Simulation summary

At the PBE0-D3(BJ)//ωB97X-D3(BJ) level, dissociative electron ionisation of an isolated ZrFCl₃ molecule into ZrFCl₂⁺, atomic chlorine and 2 outgoing electrons (remark: not checked against measurements) shows a thermodynamic threshold energy at 0 K of 12.78 eV.
At the r²SCAN level, cubic silicon in Fd-3m, #227 (uniaxial tension along [111] superimposed on a constant hydrostatic tensile stress of 2 GPa, other stress components relaxed, stress and strain relative to the hydrostatic state) shows an effective elastic modulus of the slowest sound wave at tensile strain ε = 15% of 32.9 GPa.
According to GGA-PBEsol, Mo₈₀P₂₀ in amorphous form (formed by rapid cooling of the melt) (remark: a learned potential made the glass) has a P–P distance of closest approach of 2.79 Å, a minimum P–Mo nearest-neighbour separation of 2.29 Å and a Mo–Mo distance of closest approach of 2.36 Å.
According to HSE06-D3//r2SCAN+rVV10, SiMeCl3 adsorbed on fluorinated monoclinic HfO2(-111), with 18.3 F per nm² (associative (non-dissociative) adsorption at 0.76 nm⁻²) (remark: not checked against measurements; the surface is metastable, as it has a lower form) has a binding energy to the surface (negative if bound) of -0.64 eV.
At the r2SCAN+rVV10 level, RuO₄ adsorbed at the fluorinated (-111) face of monoclinic ZrO₂, 18.0 F per square nanometre (associative (non-dissociative) adsorption at 0.75 nm⁻²) (remark: the surface is metastable, as it has a lower form) shows a Bader charge on the adsorbate (net, positive for electron loss) of 0.05 e and a shift in the local vacuum level above the surface upon adsorption of -0.51 eV.
According to HSE, a Te_Ge center in germanium (μ_i = μ_i(pure element) for every species) (remark: an unsure finite-size correction; not checked against measurements) has an E_form (E_F at midgap) of 1.72 eV, a thermodynamically stable charge state at E_F = E_VBM + E_g/2 of 2 e, an E_f(q = +2, E_F = E_VBM) of 0.96 eV and an E_f(q = +1, E_F = E_VBM) of 1.50 eV.
At the rev-vdW-DF2 level, the H₂(a) → 2 H(a) step on a CoSi₂(111) slab with Si termination (remark: not checked against measurements) shows an energy of reaction with all species adsorbed separately of -0.66 eV.
At the r2SCAN+rVV10 level, an O atom (in a molecule with no bond to the surface; bonded to C and Si; one of 2 alike) of intact adsorbed (3-aminopropyl)triethoxysilane on α-cristobalite SiO₂ (101) with silanol number α_OH = 4.9 nm⁻² (single silanols) (areal coverage of 0.61 per square nanometer) shows a bond length d(O-C) of 1.43 Å, a bond length d(O-Si) of 1.63 Å and a perpendicular height above the outermost heavy atom of the adsorbate-free substrate of 2.7 Å.
At the HSE level, a v_Ga center in gallium arsenide (charge 0, spin 3/2, about C3v symmetry, nucleus: As with 3 Ga at 2.45 to 2.46 Å, 3.85 Å from the atom with the most spin, mean of 3 alike) (remark: rough, as it's sensitive to the k-mesh) shows a quadrupole coupling constant e²qQ/h of ⁷⁵As of 64.5 MHz and an EFG asymmetry parameter η of 0.02.
According to GGA-PBEsol, ZrO₂:Ti (Pca2₁, Ti on 6.25% of cation sites) (lattice-matched to the polar phase's (111) plane under 0% biaxial strain, own minimum-energy orientation, cation disorder from a single Zr₃₀Ti₂O₆₄ SQS) (remark: not checked against measurements) has a shortest lattice parameter of the pseudocubic cell of 5.027 Å, a median of the three pseudocubic lattice parameters of 5.052 Å and a length of the longest pseudocubic cell edge of 5.251 Å.
According to r2SCAN+rVV10, one NO molecule in amorphous SiOCN with 11 at.% H (Si₄₀O₄₀N₁₈C₁₀H₁₄ model) (energetically preferred site in one glass model, centered 2.84 Å from the nearest atom of the unperturbed network, closest approach O–H at 2.57 Å, guest at rest) (remark: the glass is a bond-switching model; the search can miss sites where the gas takes an electron or reacts) has a net Bader charge on the molecule of -0.02 e, an on-molecule spin as a fraction of the free-molecule spin (S/S_free) of 0.99, an internuclear distance of the molecule's bond of 1.165 Å, a displacement of the most displaced atom of the amorphous host of 0.05 Å and a strain energy stored in the glass of 0.00 eV.
At the a mean-field microkinetic model on optB88-vdW//rev-vdW-DF2 (worse than guessing on published processes) level, thermal ALD of CoAl on Al/Co-terminated CoAl(110) from Co(Me-amd)2, then Al(N(CH3)2)3, then H2 (doses: 10 Pa for 2 s then 100 Pa for 10 s then 100 Pa for 10 s, with 5 s purges, Me-amd: N,N'-dimethylacetamidinate) (remark: this model missed its lab check; the model has no sink for the precursor's carbon, so any that stays limits growth) shows a lowest deposition temperature within the ALD window, scanned from 50 to 400 °C of 375 °C.